Simulation summary

At the r2SCAN level, a neutral As interstitial in MnZnAsO in P4mm, tetragonal (32-atom supercell, referenced to the pure elements) (remark: doubtful) shows a ΔE$_f$ of 0.96 eV.
According to PBEsol, a neutral Cu vacancy in Pd6CuGa in P4/mmm (32-atom cell, from the pure elements) has a ΔE$_f$ of 1.62 eV.
At the PBEsol level, a neutral Al vacancy defect in AlGaScN$_3$ in P6$_3$mc, hexagonal (36-atom supercell, referenced to the pure elements) shows a ΔE$_f$ of 7.64 eV.
At the PBEsol level, a neutral Ge vacancy defect (next to 2 Ge and 2 Sn) in SnGe$_3$ in Pmm2, orthorhombic (32-site supercell, μ_Sn at the Sn-rich limit) shows a ΔE$_f$ of 1.22 eV.